First-principles data

Hf_Si near the interface of amorphous SiO<sub>2</sub> capped with orthorhombic Hf<sub>0.5</sub>Zr<sub>0.5</sub>O<sub>2</sub>(100) (1.2 Å from interface 2 in a-SiO<sub>2</sub>, coordinated by 4 O) was studied in DFT (r2SCAN) (remark: one site in one model; shallow levels aren't counted; its rebonding leaves an atom further out short of a bond), where its preferred charge state with E<sub>F</sub> at the top of the valence band of orthorhombic Hf<sub>0.5</sub>Zr<sub>0.5</sub>O<sub>2</sub> equals 2 e and its lowest-formation-energy charge state at the CBM of orthorhombic Hf<sub>0.5</sub>Zr<sub>0.5</sub>O<sub>2</sub> equals 0.00 e.